Calculated properties

When gaseous IrFCl2 (name: dichlorofluoroiridium) is calculated with binary-encounter-Bethe (BEB) theory on Hartree-Fock orbitals with an ωB97M-V threshold (remark: not checked against measurements; Hartree-Fock's electronic state may differ from DFT's), the Maxwellian EII rate coefficient at kT_e = 2 eV is 1.3e-16 m³/s, the Maxwellian EII rate coefficient at kT_e = 3 eV is 1.4e-15 m³/s, the Maxwellian EII rate coefficient at kT_e = 5 eV is 1.1e-14 m³/s and the Maxwellian EII rate coefficient at kT_e = 10 eV is 6.7e-14 m³/s.

We ran r2SCAN+rVV10 on Y-doped polar orthorhombic ZrO₂ (Pca2₁) with Y on 6.25% of cation sites and charge-compensating vacancies on 1.56% of O sites (single-domain (111) epitaxial film at -2% in-plane biaxial strain, single Zr₃₀Y₂O₆₃ SQS, 1 ∥ long axis, 3 ∥ polarization defined relative to the fluorite phase) (remark: not checked against measurements) and found that its out-of-plane d33,f of a substrate-clamped film is -3.87 pm/V.

We ran r2SCAN+rVV10//rev-vdW-DF2 on scission of chemisorbed SiCl₃CH₃ into adsorbed CH₃ and adsorbed SiCl₃ on CsCl-type RuSi(110) with Ru/Si termination (remark: the same calculation in rev-vdW-DF2 missed its lab check; DFT didn't follow the whole path; an earlier saddle may be higher; further bonds break past the saddle) and found that its intrinsic activation energy of the surface step, from the adsorbed reactant is 0.91 eV and its energy of the activated complex relative to the reactant in the gas phase is 0.30 eV.

We ran DFT-r2SCAN on B on Si's site next to Hf on Si's site in α-quartz SiO2 (P3221) (charge -1) and found that its QTAIM charge of a single O atom 4.2 Å away from the defect centre is -1.62 e and its QTAIM charge of a single Si atom 4.7 Å away from the defect centre is 3.22 e.

When the gas-phase reaction ZrPh(OMe)3 → Zr(OMe)3 + Ph is calculated with ωB97M(2)//PBE0-D3(BJ) (remark: not checked against measurements), the ΔH_diss(298 K) of the bond is 342.9 kJ mol⁻¹.

When the band of the bend of CH bonded to two C and Ru (mixed with the bend of NH bonded to C and Ru; the 3rd highest in wavenumber of 7 such; one mode per cell) at the reacting site after the step aniline → NHPh* + H* (aniline dissociates at a bond to H) on bare Ru(0001) surface (A_cell = 1.0 nm²) is calculated with DFT-PBEsol (remark: not checked against measurements; the product may have lower forms), the IR band intensity per simulation cell (electric field along the surface normal) is 0.4 km/mol.

When the recoil ejection of SiCl from the surface of Cl-modified H-Si(111) (originally one H on each top Si, 5.2 Cl/nm² in place of H) (SiCl group with 3 Si–Si bonds to the solid and its Si at 2.07 Å below the outermost atom, launched as a whole along the outward normal, 1.15 nm² surface cell, T = 0 K) is calculated with DFT-r2SCAN (remark: Bader's method divides the host's own bonds unreliably), the atoms-in-molecules (AIM) charge on the kicked Si before the impulse is 0.50 e and the pre-recoil average Bader net charge of the silicon atoms bonded to it is 0.06 e.

We ran r2SCAN + T-matrix and Boltzmann transport on a substitutional Ru impurity at the B site (RuB) in zinc blende boron monophosphide (F-43m) (defect charge +1, carrier-phonon scattering not included) (remark: this method missed its lab check on dopants that give free carriers) and found that its defect concentration at which κ_latt(300 K) is 10% below its defect-free value is 1e+18 per cm³ and its defect concentration at which κ_latt(300 K) is 50% below its defect-free value is 3e+19 per cm³.

We ran DFT-r2SCAN on Ru hopping between interstitial positions in tetragonal TiAlN₂ (I4₁/amd) (alloy with ordered site occupancies) and found that its Bader charge of Ru in the lowest-energy configuration is -0.78 e, its m_Ru, lowest-energy state is 0.0 Bohr magnetons, its ΔV_rel (ground state) is 26.3 Å³, its shortest Ru-N distance in the lowest-energy state is 1.94 angstrom, its shortest Ru-Al distance in the lowest-energy state is 2.13 angstrom and its shortest Ru-Ti distance in the lowest-energy state is 2.31 angstrom.

We ran transition-state theory on r2SCAN+rVV10 on the reaction N-[C6H12BO2]* + MoCl5 → N-MoCl4* + [C6H12BO2]Cl at a full inhibitor layer of pinacolborane (bound by HBpin + H* → BC6H12O2* + H2; 1.7 per nm²) on amorphous Si₃N₄ with 4.3×10¹⁴ cm⁻² NH₂ and 4.3×10¹⁴ cm⁻² NH (1.16 nm² periodic slab, gas held at 10 Pa) (remark: not checked against measurements; its edge-sharing tetrahedra may be unusually reactive; one patch of a glass that a learned potential made; the slab has a lower form; with estimated vibrations) and found that its log10 of net reaction events per site per second at 250 °C, disregarding competing reactions is -13.3, its log10 of net reaction events per site per second at 400 °C, disregarding competing reactions is -10.6 and its log10 of net reaction events per site per second at 550 °C, disregarding competing reactions is -8.8.

We ran CCSD(T) with measured sublimation enthalpies and rev-vdW-DF2's formation energy of the solid on the reaction 3 Rh(acac)(CO)2(g) + 4 SiH3N(CH3)2(g) → Rh3Si4(s) + 4 CH3NCH2(g) + 3 CH3CCH(g) + 3 CH2CO(g) + 6 CO(g) + 13/2 H2(g) + 3 H2O(g) (acac: acetylacetonate) and found that its reaction enthalpy at 298 K is 9.31 eV.

We ran r2SCAN + one-dimensional multiphonon theory with HSE06 coupling on Be on C's site in 4H-SiC (P63mc) (on the quasi-cubic site of C, net spin 3 μB at charge +1 and 2 μB at charge 0) (remark: one charge is never the lowest (negative U); the same atoms are lower as another defect; the spin is unsure; such values missed their lab check badly, and real capture can be far faster) and found that its direct multiphonon-emission cross section for valence-band hole capture at 300 K, q = 0 is 3.2e-16 cm².

When an interstitial Cr atom (Crᵢ) in wurtzite aluminium nitride (P6₃mc) (chemical potentials referenced to the elemental phases) is calculated with DFT-HSE06 (remark: a lower state may be missing; a hybrid suits this metal reservoir poorly; not checked against measurements), the energy of defect formation with the Fermi level at the gap centre is 6.13 eV, the stable charge state q at midgap EF is 2 e, the defect formation energy ΔHD,q (q = +3, EF = EV) is -1.23 eV, the defect formation energy ΔHD,q (q = +2, EF = EV) is 0.53 eV, the defect formation energy ΔHD,q (q = +1, EF = EV) is 3.41 eV and the defect formation energy ΔHD,q (q = 0, EF = EV) is 7.86 eV.

When adsorbed SiCl₄ on a bare α-Al₂O₃ (0001) surface (coverage 0.73 per nm², reacted: split into SiCl3 (on Al and O) and Cl (on Al), 1 Si-Cl bond opened) is calculated with HSE06-D3//r2SCAN+rVV10 (remark: not checked against measurements; other products may be lower), the ΔE_ads, reactive, from the gas phase (exothermic < 0) is -2.48 eV.

When Cl⁻ production by DEA to gas-phase CrOCl₄ with CrOCl₃ as the neutral fragment is calculated with ωB97M-V//ωB97X-D3(BJ) (remark: not checked against measurements; spin-contaminated), the reaction threshold energy from thermochemistry at 0 K is -3.03 eV.

We ran RPBE//rev-vdW-DF2 on AlH(N(CH3)3) adsorbed on Al/Sc-terminated Al3Sc(111) (remark: the same calculation in rev-vdW-DF2 missed its lab check) and found that its formation energy (reference phases: Al(s), CH₄(g), NH₃(g), H₂(g)) is 2.86 eV.

We ran PBEsol ΔSCF on r2SCAN+rVV10 geometries on a surface Si atom (bonded to 3 Co and 3 Si, and to O of the adsorbate; 0.1 Å below the adsorbate-free surface's top heavy atom) beside intact adsorbed Mo(CO)6 on clean Si-Co-Si trilayer-terminated CoSi₂(111) (surface coverage 0.91 nm⁻²) (remark: its lab check passed, but had no case like this; at best metastable, as a reacted form is lower) and found that its Fermi-referenced Si 2p3/2 XPS binding energy calibrated to a single measured peak is 100.03 eV and its Si 2p3/2 core-level shift with respect to the substrate line is 0.46 eV.

We ran rev-vdW-DF2 on CH₃C(CH₂)NCHC on δ-Ni₂Si(100), Ni-terminated, in the b < a < c axis setting (remark: the surface itself rearranges) and found that its minimum adsorbate–surface C–Si distance is 1.90 angstrom, its minimum adsorbate–surface C–Ni distance is 1.96 angstrom, its minimum adsorbate–surface N–Si distance is 1.89 angstrom, its max. C-C bond length (adsorbate) is 1.50 angstrom and its r_max(C–N), adsorbate-internal bonds is 1.42 angstrom.

When a slab model of the antipolar orthorhombic Pbca HfO₂ (100) surface (free-standing, 6 cation layers) (surface cell repeated 1 by 2, nothing adsorbed, indexed using cell edges of 10.0, 5.2 and 5.0 Å) is calculated with PBEsol on r2SCAN+rVV10 geometries (remark: not checked against measurements), the surface energy σ (mean of both faces) is 1.94 J m-2, the ΔE vs. bulk monoclinic (P21/c) is 573.8 meV per cation, the E_rel of the parent crystal (reference: bulk monoclinic P21/c) is 42.3 meV per cation and the abs. face-to-face vacuum-level offset is 0.03 eV.

When gaseous Co(CO)(NO)⁺ (doublet, cation of: carbonyl(nitrosyl)cobalt) is calculated with ωB97M-V//ωB97X-D3(BJ) (remark: spin-contaminated), the relative electronic energy of the quartet state (doublet = 0) is 0.15 eV.

We ran r2SCAN+rVV10 on zincblende AlN with 33.3% Y cation substitution (zero pressure, one Al₃₂Y₁₆N₄₈ SQS) and found that its average QTAIM atomic charge of Al is 2.48 e, its average QTAIM atomic charge of Y is 1.94 e and its average QTAIM atomic charge of N is -2.30 e.

We ran DFT-HSE06 on orthorhombic Y₃Os (Pnma) (r2SCAN-optimized geometry with lattice parameters c < a < b) and found that its Sharvin conductance per unit area through the (111) plane is 0.230 ×10¹⁵ S/m².

We ran DFT-PBEsol on the ferroelectric orthorhombic phase of HfO₂ with 12.5% Ce on cation sites, the dopants in a cluster of adjacent sites (fully relaxed Hf₂₈Ce₄O₆₄ supercell) and found that its lattice parameter a is 5.263 angstrom, its unit-cell parameter b is 5.073 angstrom and its lattice constant c is 5.102 angstrom.

When Ce-doped tetragonal ZrO₂ (P42/nmc) with 12.5% of the cation sites substituted (-2% biaxial strain relative to the polar phase's (111) plane, lowest-energy orientation for this phase, one Zr₂₈Ce₄O₆₄ SQS cell) is calculated with DFT (LDA) (remark: the same calculation in r2SCAN+rVV10 missed its lab check), the mean static dielectric constant at fixed strain is 36.7, the out-of-plane static dielectric constant (constant strain, fourfold axis ~55° from the surface normal) is 44.5, the lowest principal static κ at fixed strain is 24.0, the intermediate principal static κ at fixed strain is 34.1 and the greatest principal value of the static relative permittivity tensor at zero strain change is 51.9.

We ran HSE06 on r2SCAN geometries on an O atom (bonded to 2 In and 1 Ga; 3.58 Å from the defect) at an O vacancy (charge 0; the missing O was bonded to 1 In and 2 Ga; nearest metals In at 1.6 Å, Ga at 1.7 Å, Ga at 2.1 Å, Ga at 3.5 Å and Ga at 3.7 Å) in amorphous In-Ga-Zn-O (In:Ga:Zn = 1:2:1) (remark: such values missed their lab check; a learned potential made the glass) and found that its NQCC C_Q for ¹⁷O is 5.40 MHz.

We ran RPBE ΔSCF on r2SCAN+rVV10 geometries on an N atom (in C6H19N3Si; bonded to 2 C and Si, and to Ir of the surface) of reacted SiH(NMe2)3 (rearranged) on Ir(111), with a quarter layer of O in fcc hollows (2×2) (coverage 0.98 per nm²) (remark: not checked against measurements; other products may be lower) and found that its N 1s XPS chemical shift vs. gas-phase SiH[N(CH3)2]3 (N bonded to 2 C and Si) after adding the surface's pre-adsorption work function is 1.16 eV.

When the band of the symmetric C-H stretch of CH3 bonded to C (3 modes per cell) at the reacting site after the step O-H* + Hf(NEtMe)4 → O-Hf(NEtMe)3* + HNEtMe on Ge(100)-(2×1) surface made up of H–Ge–Ge–OH dimers with all OH groups on one side of the row (A_cell = 1.3 nm²) is calculated with r2SCAN+rVV10 (remark: the product may have lower forms), the average bond length for the stretching mode is 1.095 angstrom and the Cartesian interatomic force constant along the bond is 29.4 eV/Å².

We ran HSE06 at r2SCAN's lattice on an interstitial H atom (Hᵢ) in sinoite (disilicon dinitride oxide) (C1 geometry, q = -1) and found that its H–Si bond length at the defect is 1.524 angstrom.

We ran PBE0-D3(BJ)//ωB97X-D3(BJ) on the gas-phase dissociative electron attachment e⁻ + GeH2MeCl → GeH2Cl + CH3⁻ (remark: not checked against measurements) and found that its reaction threshold energy from thermochemistry at 0 K is 3.37 eV.

We ran harmonic transition-state theory on rev-vdW-DF2 on the reaction CNH* → NH* + C* on Si-terminated C49-TiSi2(021) (axes a < c < b) (remark: this method missed its lab check on barriers) and found that its base-10 logarithm of the forward reaction rate constant in s⁻¹ at 200 °C is 6.0, its base-10 logarithm of the forward reaction rate constant in s⁻¹ at 300 °C is 7.2, its base-10 logarithm of the forward reaction rate constant in s⁻¹ at 400 °C is 8.1 and its base-10 logarithm of the per-site reverse rate constant in s⁻¹ at 300 °C and unit coverages is -4.4.

When gaseous GeCl2Br⁺ (singlet, cation of: bromodichlorogermyl radical) is calculated with ωB97X-D3(BJ), the harmonic vibrational frequency of mode 1 of 6 (ascending order) is 118 1/cm, the harmonic vibrational frequency of mode 2 of 6 (ascending order) is 142 1/cm, the harmonic vibrational frequency of mode 3 of 6 (ascending order) is 144 1/cm, the harmonic vibrational frequency of mode 4 of 6 (ascending order) is 351 1/cm, the harmonic vibrational frequency of mode 5 of 6 (ascending order) is 515 1/cm and the harmonic vibrational frequency of mode 6 of 6 (ascending order) is 556 1/cm.

We ran r2SCAN ΔSCF on a hydroxyl's O at interstitial H (charge -1; with two electrons trapped on metals) in amorphous In-Ga-Zn-O (In:Ga:Zn = 10:1:1) (remark: a learned potential made the glass; most sites may ionize in a larger cell; some sites aren't minima in HSE06; most sites include a lasting rearrangement of the glass; most sites are probably less stable than at charge +1) and found that its site-to-site variation (1σ) in the O 1s core-level shift across 17 sites is 0.48 eV.